m-ZrO2(-111) surface without adsorbates, band of the symmetric Si-C stretch of CH3 bonded to Si (one mode per cell) at the reacting site after the step SiMe3(NMe2) → SiMe3* + NMe2*, 1.3 nm² supercell / DFT (PBEsol) (remark: such values missed their lab check in r2SCAN+rVV10; the product may have lower forms) / harmonic vibrational wavenumber ν̃: 611 cm-1
reaction Hf(MeCp)2(NH2)* + H* → Hf(MeCp)(NH2)* + MeCpH* on Hf/N-terminated HfN(100), MeCpH: 1-methylcyclopentadiene / rev-vdW-DF2 (remark: the saddle is only one stage's, and another may be higher; DFT didn't follow the whole path) / hafnium-carbon distance in the activated complex (bond being broken): 2.33 Å / C-H separation at the saddle point for the nascent bond: 1.71 Å / TS imaginary mode frequency with a frozen slab (absolute value): 932 cm-1 / Q_ads^TS (Bader, net): -0.80 e / ZPE difference between transition state and initial state: -0.10 eV
reaction AlH2(EtCp)* → AlH(EtCp)* + H* on Al-terminated Ni2Al3(10-11) / harmonic transition-state theory on rev-vdW-DF2 (remark: this method missed its lab check on barriers; an adsorbate's ring lies on the surface, and has nearly left its metal) / log10 of the forward rate constant in s⁻¹ at 200 °C: 10.7 / log10 of the forward rate constant in s⁻¹ at 300 °C: 11.6 / log10 of the forward rate constant in s⁻¹ at 400 °C: 12.2
amorphous In-Ga oxide (In:Ga = 3:1), In atom (bonded to 6 O at 2.10 to 2.27 Å), defect-free, quenched sample 6 / r2SCAN with semicore states (remark: such values missed their lab check, which had only other elements; a learned potential made the glass) / C_Q (e²qQ/h) of ¹¹⁵In: 208 MHz
As2Se3 (space group C2/m), Ca on As's site, on the 4i site with 6 Se neighbours at a mean 2.68 Å / DD-RSH-CAM + a hydrogenic model with r2SCAN's band mass (remark: this method missed its lab check) / ε(0/−) − E_v: 0.00 eV / E_c − ε(0/−): 0.94 eV
ruthenium (Ru) (space group P63/mmc), ordered alloy with Mn substituting for 1 of 16 Ru atoms, Ru15Mn (P-6m2), uncharged cell, stretched in the [0001] direction with all other strains free to relax / DFT (r2SCAN) / ΔV/V_0 at 1% tensile strain: 0.6 % / ΔV/V_0 at 2.5% tensile strain: 1.5 % / ΔV/V_0 at 5% tensile strain: 3.2 % / ΔV/V_0 at 7.5% tensile strain: 4.9 % / ΔV/V_0 at 8.8% tensile strain: 5.7 % / ΔV/V_0 at 10% tensile strain: 6.5 %
initially bare GaN(10-10), after adsorbing 8.1 F per nm², 0.99 nm² cell / HSE06//r2SCAN+rVV10 (remark: a rebuilt layer, which a real surface needn't reach) / ΔV_vac relative to the unmodified surface, referenced to the bulk-like potential in the slab interior: 1.96 eV
gas-phase reaction B(SiH3)3 → B(SiH3)2 + SiH3 / a collision-limit estimate on CCSD(T)//PBE0-D3(BJ) (remark: not checked against measurements) / common logarithm of an upper bound on the high-pressure-limit rate constant in s⁻¹ at 200 °C: -18.4 / common logarithm of an upper bound on the high-pressure-limit rate constant in s⁻¹ at 300 °C: -12.0 / common logarithm of an upper bound on the high-pressure-limit rate constant in s⁻¹ at 400 °C: -7.4
MgO (space group Fm-3m), Li on Mg's site next to interstitial H, charge 0 / DFT (r2SCAN) (remark: such values missed their lab check) / initial-state O 1s core-level binding energy shift relative to the pristine crystal for an atom 1.7 Å from the defect center: 2.19 eV / initial-state O 1s core-level binding energy shift relative to the pristine crystal for an atom 2.0 Å from the defect center: -0.06 eV / O 1s binding-energy shift from the defect-free crystal in the initial-state approximation (average of 2 atoms 2.2 Å from the defect center): -0.28 eV / initial-state O 1s core-level binding energy shift relative to the pristine crystal for an atom 2.3 Å from the defect center: -0.27 eV / initial-state O 1s core-level binding energy shift relative to the pristine crystal for an atom 2.7 Å from the defect center: -0.30 eV / initial-state O 1s core-level binding energy shift relative to the pristine crystal for an atom 3.3 Å from the defect center: 0.09 eV
non-crystalline In–Ga–Zn oxide with [In]:[Ga]:[Zn] = 2:1:3, O atom (bonded to 3 Zn; 2.85 Å from the defect) at an O vacancy holding one H (charge +1; as H on metal; the missing O was bonded to 2 In and 2 Zn; nearest metals Zn at 1.8 Å, In at 2.0 Å, In at 2.5 Å, Zn at 2.7 Å and In at 3.5 Å) / LAK on r2SCAN geometries (remark: such values missed their lab check; a learned potential made the glass) / ¹⁷O quadrupolar coupling constant C_Q: -3.18 MHz
antiferrodistortive strontium titanate, substitutional aluminum impurity at the titanium site neighboring a substitutional fluorine impurity at the oxygen site, charge +1, spin 1/2, on the O site with 4 Sr and 2 Ti at a mean 2.49 Å, about C1 symmetry, nucleus: O with 1 Al at 1.88 Å, 1 Ti at 1.90 Å and 3 Sr at 2.75 to 2.80 Å, 2.71 Å from the atom with the most spin / DD-PBE0 on HSE06 geometries (remark: some of the distortion may be the host's own) / a_iso(¹⁷O): -1.29 MHz / electron–nuclear dipolar coupling constant T for ¹⁷O (A∥ = A_iso + 2T): -3.20 MHz / C_Q(¹⁷O): -1.33 MHz / site spin magnetisation (Voronoi-cell integration): 0.017 electrons
hydroxylated wurtzite ZnO(0001), with 5.6 bridging OH per nm², surface O atom (bonded to H and Zn, and to Sn of the adsorbate; 0.7 Å above the adsorbate-free surface's top heavy atom) beside the adsorbed product of the step O-Sn(OMe)3* + H2O → O-Sn(OH)(OMe)2* + MeOH (earlier: Sn(OMe)4 monomer binds at O-H and loses OMe as MeOH), coverage 0.92 per nm² / r2SCAN+rVV10 (remark: the slab has an unscreened polarization field; the product may have lower forms) / d(O–H): 0.97 Å / d(O–Zn): 2.04 Å / d(O–Sn_ads): 2.08 Å
non-crystalline In–Ga–Zn oxide with [In]:[Ga]:[Zn] = 1:3:6, Zn atom (bonded to 4 O; 3.14 Å from the defect) at interstitial H (charge -1; as a hydroxyl; nearest metals Zn at 2.4 Å, Ga at 2.4 Å, Ga at 2.6 Å, Ga at 2.8 Å and Zn at 3.1 Å) / DFT (r2SCAN) (remark: not checked against measurements; a learned potential made the glass; metals trap two of the electrons, and in HSE06 such forms are almost never as stable as charge +1; without the cell's charged background, about 0.2 eV higher per unit of positive charge; with the core hole its sign may differ) / Zn 1s XPS binding energy shift (initial-state approximation) referenced to the mean of all Zn sites in the defect-free film: -0.10 eV / ΔE_B(Zn 1s, initial state) with respect to the same site in the defect-free cell: -0.06 eV
non-crystalline In–Ga–Zn oxide with [In]:[Ga]:[Zn] = 4:1:1, In atom (bonded to 5 O at 2.07 to 2.33 Å), pristine, quenched model 7 / LAK on r2SCAN geometries (remark: such values missed their lab check, which had only other elements; a learned potential made the glass) / C_Q (e²qQ/h) of ¹¹⁵In: 79 MHz
the aqueous cleavage of the Zr-O bond of Zr(OH)3-OZr(OH)3 (a cluster model of ZrO2) by H3PO4, 4 further explicit waters, etchant at 1 mol/L, a path on which the metal first binds the new group / PBE0-D3(BJ)/SMD//B3LYP-D4 (remark: this method missed its lab check; a lower path may exist; the metal has fewer neighbors than in many solids, so may react far more easily than its film; the metal may hold too few waters; ωB97M-V's barriers on metals are below measured ones; forms with a further bridge, which can be much lower, were left out) / effective activation Gibbs energy at 25 °C (maximum rise above the lowest preceding minimum, reactants and off-path minima included): 57.8 kJ/mol / log10 of the reaction rate per bond in 1/s from the Eyring equation at 25 °C with 1 M etchant: 2.7
amorphous indium zinc oxide with an atomic In:Zn ratio of 1:2, Zn atom (bonded to 4 O; 3.92 Å from the defect) at an O vacancy (charge +2; the missing O was bonded to 4 Zn; nearest metals Zn at 2.0 Å, Zn at 2.1 Å, Zn at 2.3 Å, Zn at 2.5 Å and Zn at 3.5 Å) / DFT (r2SCAN) (remark: such values missed their lab check; a learned potential made the glass; includes a lasting rearrangement of the glass) / ⁶⁷Zn NMR quadrupolar coupling parameter C_Q: 19.2 MHz / η_Q: 0.25
H2O adsorbed on Si-terminated IrSi(011) (axes b < a < c) precovered with 5.1 OH per nm², 1.57 nm² surface supercell / RPBE//rev-vdW-DF2 (remark: the same calculation in rev-vdW-DF2 missed its lab check on clean surfaces; it binds differently on the clean surface) / coverage-induced change in adsorption energy from the clean surface (positive if weaker): 0.14 eV
the gas-phase silylation NbI5 + SiH2Cl2 → Nb(SiHCl2)I4 + HI / ωB97X-D3(BJ) (remark: an atom bridges the metal and another atom in the product) / Δ_rS(298 K, 1 bar): -16.3 J/(mol K) / ΔZPVE from reactants to products: -6.4 kJ/mol
CHOH adsorbate on Rh(211) precovered with ethylcyclopentadienyl at an areal density of 1.7 nm⁻², 1.78 nm² surface supercell / RPBE//rev-vdW-DF2 (remark: the same calculation in rev-vdW-DF2 missed its lab check on clean surfaces) / formation energy referenced to gas-phase CH4, H2O and H2: 1.41 eV
an O vacancy with added F near the interface of amorphous Al2O3 on bixbyite In2O3(001), 0.0 Å into the amorphous Al2O3 from interface 2 / hybrid DFT (HSE06) (remark: one site in one model; a nearby site is lower; a lower state of another sort isn't counted; not checked against measurements) / energy released on binding a free F atom, with the defect in charge state +1 both before and after: 6.30 eV
hydroxylated monoclinic HfO2(-111) with 2.3 singly coordinated and 2.3 bridging OH per nm², after OH-for-F exchange at 4.6 per nm², one impact of a neutral 25 eV Ar atom, along the normal, straight-in line passing 1.81 Å from O (z = −0.2 Å) and 0.91 Å from O (z = −1.0 Å), z from the top, slab at 0 K / r2SCAN molecular dynamics (remark: one trajectory, not a mean) / Ar projectile depth at deepest penetration (from the topmost host atom, positive downward): 0.03 Å / distance of closest approach between the projectile and any F atom: 2.06 Å / distance of closest approach between the projectile and any Hf atom: 1.79 Å / distance of closest approach between the projectile and any O atom: 1.76 Å / maximum E_recoil over all O atoms of the slab: 5.79 eV / maximum E_recoil over all Hf atoms of the slab: 3.23 eV
hafnium (Hf) (space group P63/mmc), migration of the manganese interstitial / DFT (r2SCAN) (remark: this method missed its lab check) / E_saddle,max − E_sub: 2.24 eV
(001)-oriented SnF4 surface, reaction Sn* + 4 F* + 4 SiBr4(g) → Sn vacancy + SnBr4(g) + 4 SiFBr3(g) at a top Sn atom (originally bonded to 6 F), surface unit cell of 1.65 nm² / ωB97M-V//r2SCAN+rVV10 (remark: r2SCAN+rVV10 missed its lab check on which materials etch) / ΔE_rxn per atom removed (overall reaction): -0.09 eV
Al-terminated RuAl(100) slab with Ir substituted at one Al site 5.8 Å below the surface / r2SCAN+rVV10 on rescaled rev-vdW-DF2 geometries (remark: the same calculation in rev-vdW-DF2 missed its lab check on pure metals) / formation energy of substitutional Ir on the Al site (referenced to the elemental solids): 2.33 eV